{"formula": "Al3 Ga1 Ru6 W2", "sg": "I4mm, tetragonal", "xc": "PBEsol", "bulk modulus [GPa]": 247}
{"formula": "ZnRh2NiC", "sg": "P4/mmm", "xc": "r2SCAN", "volume [Å³/atom]": 12}
{"formula": "Au3 Rh1 V4", "sg": "I4/mmm, tetragonal", "xc": "optPBE-vdW", "density of states within about 0.2 eV of the Fermi level [states/eV per atom]": 1.016}
{"formula": "Al1 As5 Ga4", "sg": "I-4, tetragonal", "xc": "r2SCAN", "hole mass (harmonic mean over directions) [m_e]": 0.153}
{"formula": "V3Ge2Sn", "sg": "Imm2", "xc": "PBEsol", "remark": "doubtful: it relaxed to a cell whose proportions differ from the given one's by over 8%", "net moment [μB/atom]": 0.2}
{"formula": "Au1 La2 Pt1", "sg": "P4/mmm, tetragonal", "xc": "PBEsol", "bulk modulus [GPa]": 85}
{"formula": "Al1 Ge2 La1 Ti1", "sg": "I-4m2, tetragonal", "xc": "LDA", "remark": "doubtful: the average over energy may be far from the value at the Fermi level itself, and can even change the other way", "density of states within about 0.2 eV of the Fermi level [states/eV per atom]": 0.692}
{"formula": "Mo1 Si2 Ti1", "sg": "Pmm2, orthorhombic", "xc": "PBEsol", "Poisson's ratio (Hill average)": 0.300, "longitudinal speed of sound in a polycrystal [km/s]": 7.002, "transverse speed of sound in a polycrystal [km/s]": 3.742, "elastic Debye temperature [K]": 512.9}
{"formula": "Br3 Ca2 F1", "sg": "Pn-3m, cubic", "xc": "HSE06", "mean electron mass [m_e]": 0.39}
{"formula": "S1 Sc2", "sg": "P4/nmm, tetragonal", "case": "biaxially strained by -0.75% in the (100) plane", "xc": "PBEsol", "remark": "without LO-TO splitting", "top optical phonon [cm-1]": 371}
{"formula": "Lu1 S4 Ta1", "sg": "C2/c, monoclinic", "xc": "B3LYP+SOC", "volume [Å³/atom]": 22}
{"formula": "F6 N1 O2 V1", "sg": "Cmmm, orthorhombic", "case": "at 1 GPa", "xc": "rVV10", "calculated band gap [eV]": 3.0}
{"formula": "Ag2 Br6 Hf1", "sg": "P-31m, trigonal", "xc": "PET-OMAD-S+D3(BJ) (machine-learned potential)", "energy of formation [eV/atom]": -1.1}
{"formula": "zinc-blende CdTe", "case": "sheared by +2.25% between the [001] and [110] axes", "xc": "r²SCANh", "calculated smallest direct gap [eV]": 1.580, "measured": "unstrained CdTe (F-43m): band gap 1.45 eV (bulk)"}
{"formula": "As2 Ba1 Ca1 Li2", "sg": "P-3m1, trigonal", "xc": "HSE06", "remark": "without LO-TO splitting", "top optical phonon [cm-1]": 390}
{"formula": "Be2 Hg1 Se4 Zn1", "sg": "Cm, monoclinic", "case": "sheared by +1.8% between the [100] and [010] axes", "xc": "PBEsol", "energy relative to the unstrained cell [meV/atom]": 0.533, "shear stress [GPa]": 0.453}